| Compound | Symmetry | Case | Theory | Remark | Result |
|---|---|---|---|---|---|
| RbKNaSb | P6_3mc | - | r²SCAN | - | bulk modulus K 15 GPa |
| CdScBi | P4/nmm | - | vdW-DF2 | - | volume 29.7 Å3/atom |
| KAgPtF6 | P312 | -1% biaxial strain in the (0001) plane | r²SCAN | - | reflectance (589 nm) 8.278 %; refractive index at a wavelength of 589 nm 1.808; k (589 nm) 0.004; refractive index at a wavelength of 193 nm 1.427; k (193 nm) 0.785 |
| RuCoPtAl | F-43m | - | SOGGA | - | minimum optical phonon frequency ω_min at the Γ point (imaginary modes negative) 177.6 cm^-1 |
| BiAlPAs | Pmm2 | - | r²SCAN | - | volume 27.1 Å3/atom |
| TaRuCoCu | Pmmm | - | SOGGA | - | volume 12.8 Å3/atom |
| H6SeSBr2 | R3m | -0.5% biaxial strain in the (0001) plane | rev-vdW-DF2 | doubtful | hole eff. mass (directional harmonic avg.) 0.761 m_0 |
| Hf2FeN | R-3m | - | r²SCAN | - | ρ 12.26 g/cm^3; nearest-neighbor distance averaged over all atoms 2.374 Å; cell length a 3.141 Å; c lattice constant 20.29 Å; average distance from the Fe site to its 12 nearest neighbors 2.935 Å |